The reaction SbH3(g) → SbH2* + H* (dissociative adsorption) at neighbouring atoms of two dimers in one row (bare Si and bare Si) on adsorbate-free Si(001)-(2×1) (2.36 nm² surface cell) was studied in r2SCAN+rVV10 (remark: this method missed its lab check on barriers; a state with two lone dangling bonds may have a lower, spin-polarized form), where its Ea from the adsorbed state equals 0.08 eV, its transition state energy with respect to the isolated reactants equals -0.58 eV and its barrier for the reverse reaction equals 1.95 eV.
Within r2SCAN+rVV10, the reaction O-H* + MoCl5 → O-MoCl4* + HCl on a-SiO2 (4.1 OH/nm²) (1.45 nm² supercell) (remark: this method missed its lab check on barriers; a lower path may exist; one patch of a glass that a learned potential made; the slab has a lower form) is found to have an activation barrier relative to the adsorbed state of 0.66 eV and a TS energy relative to separated reactants of -0.41 eV.